Within r2SCAN+rVV10, CsNbWO5F2 in P1, #1 is found to have an E_f of -2.84 eV per atom.
Hf16Zr7Ge8MoO64 in P-42m, #111 was studied in r²SCAN, where its E_f equals -3.22 eV per atom.
Within r²SCAN, WSi2P4 in R3m is found to have an E_f of -0.29 eV per atom.
Within r²SCAN, Be3TaN3 in P-6m2, #187 is found to have an E_f of -1.16 eV per atom.
SmTc2Si2 in I4/mmm (no spin) was studied in r²SCAN, where its E_f equals -0.65 eV per atom.
Within r²SCAN, Cu2AsO4 in I4_1/amd, #141 is found to have an E_f of -0.95 eV per atom.
Within r²SCAN, Zr2CN in R-3m is found to have an E_f of -1.53 eV per atom.
Within r²SCAN, Hf3CN2 in Immm, #71 is found to have an E_f of -1.68 eV per atom.